| crystal | space group | case | theory | N(E) within ~0.4 eV of E_F [states/eV per atom] |
|---|---|---|---|---|
| ordered Zr0.5Ti0.5Se2 | P2/m | Bi at the Zr position (Bi(Zr)), doped at 1 in 4, biaxially strained by +2.4% in the (100) plane | r2SCAN | 0.183 |